Ca2Sb2O7 (calcium pyroantimonate) (C2/m, #12) by AM05 -> electron effective mass m* 0.49 m_0
ScNbO4 (scandium orthoniobate) (C2/m, #12) by LDA -> electron effective mass m* 0.99 m_0
Cl2F4Rb2Zr (C2/m, #12) by TM -> electron effective mass m* 4.60 m_0
Mg3S3Se2Zn2 (R3m, #160) by r²SCAN -> electron effective mass m* 0.19 m_0
GeLi2S2Se2Th (P2/m, #10) by LDA -> electron effective mass m* 0.57 m_0
CsRbV2N4 (F-43m) by r²SCAN -> electron effective mass m* 0.26 m_0
Li2Tl2SSe3 (C2) by GGA-PBEsol -> electron effective mass m* 0.17 m_0
In2SSeTe (Cc, #9) by PBEsol+D3(BJ) (remark: doubtful: it relaxed to a cell whose proportions differ from the given one's by over 8%) -> electron effective mass m* 0.18 m_0